Calculated properties

crystal  space group  case  method  result
CaTaFe4  F-43m  -  PBEsol  DOS within ~0.2 eV of EF 0.772 states/eV per atom; spin polarization around the Fermi energy 16.90 %; largest local magnetic moment (spin contribution) 1.695 μ_B
SbVN2Cl2  -  freestanding sheet, in-plane εxx = εyy = -1.6%  LDA  DOS within ~0.2 eV of EF 0.404 states/eV per atom
VHfS2Se2  -  freestanding sheet, uniaxial strain εxx = +2%, x ∥ shortest lattice vector  PBEsol  DOS within ~0.2 eV of EF 0.514 states/eV per atom; spin polarization around the Fermi energy 81.28 %; largest local magnetic moment (spin contribution) 1.077 μ_B; E_strain 2.812 meV/atom; in-plane uniaxial stress (+ tensile, − compressive) 1.347 N/m
HfIn3N4  Pm-3m  with the lattice vectors of HfTi3N4  r²SCAN+SOC  DOS within ~0.2 eV of EF 0.211 states/eV per atom